Calculated properties

zinc-blende gallium arsenide [F-43m, no. 216], Cr atom occupying a Ga lattice site, charge 0, spin 3/2, about C3v symmetry, nucleus: As with 4 Ga at 2.45 Å, 6.25 Å from the atom with the most spin, mean of 3 alike; HSE06 (remark: the isotropic part lacks core polarization; in a test radical the isotropic part was over 25% off the all-electron value); ⁷⁵As A-tensor principal value closest to zero 4.37 MHz; ⁷⁵As principal hyperfine coupling constant of intermediate magnitude 5.42 MHz; ⁷⁵As A-tensor principal value A_3 (ordered by increasing magnitude) 5.50 MHz